DFT results

r²SCAN+rVV10 predicts that Cs2Mo3Re3Sb3Se3 (space group P-6, No. 174) has a ΔHf of -0.4 eV/atom. r²SCAN predicts that ordered Hf0.25Zr0.75O2 (space group P1, No. 1) has a ρ_calc of 7.09 g/cm^3, a signed distance to the hull of all other phases (positive above) of 18 meV/atom and a cohesive energy Ec of 7.59 eV/atom. r²SCAN predicts that Fe2TcIn (space group I4/mmm, No. 139) has a ⟨γ⟩_Wulff of 1.42 J/m2, a fractional area of the dominant set of symmetry-equivalent faces on the Wulff polyhedron of 47 %, a flatness of the Wulff construction of 1.79, an elongation of the Wulff shape of 1, a particle sphericity from the Wulff construction of 0.85 and a formation energy of a 5 nm nanoparticle of 0.218 eV/atom. r²SCAN+rVV10 predicts that a Vac_Cu[0] center in Ni8PdCu (space group P4/m, No. 83) (Cu-rich) has an energy of formation of 1.5 eV. GGA-PBEsol predicts that Zr7RhCdIn (space group P4/mmm, No. 123) has a magnetization M of 0.0 Bohr magnetons per atom. r²SCAN gives the (113) facet of TmAl2Ge2 (space group P4/nmm, No. 129) a γ_surf of 0.6 J/m2. r²SCAN with spin-orbit coupling, ΔSCF scaled to measurement gives Sr4La5In5Ta2O24 (space group P-1, No. 2) (ion: Bi3+) a position of the A absorption band of Bi³⁺ of 3.27 eV. r²SCAN+rVV10 gives KAuIn2S4 (space group P-3m1, No. 164) a ΔHf of -0.8 eV/atom. derived from HSE06, and from the study of doping limits (r²SCAN, against HSE06's band edges) gives CaZn4Al10Te20 (space group I-4) a Fermi energy range ΔEF between the two doping limits of 0.07 eV. r²SCAN+D4 gives Sb4Te (space group P-3m1, No. 164) an atomic volume of 32 Å³ per atom. r²SCAN predicts that ScRu4P2 (space group P4_2/mnm, No. 136) has an atomic volume of 14 Å³ per atom. r²SCAN gives CsNb16V9Cr12Si6Bi2 (space group P-6m2) a specific surface energy of the easiest face in its most favourable termination of 0.17 J/m2 and a Φ (lowest-energy face, lowest-energy termination) of 1.66 eV. vdW-DF3-opt2 predicts that ordered Ba2Zr0.8Ti0.2S4 (space group I4/m, No. 87) has a ΔHf of -2.0 eV/atom. r²SCAN gives Lu4Co7Ga (space group P-3m1) an atomic volume of 15 Å³ per atom. r²SCAN gives Y6AgAu2Al3O15 (space group P-62m, No. 189) a ρ_calc of 6.04 g/cm^3 and a cohesive energy Ec of 6.30 eV/atom. r²SCAN predicts that MnFe6Al3 (space group P21/m) has a magnetization M of 1.8 Bohr magnetons per atom.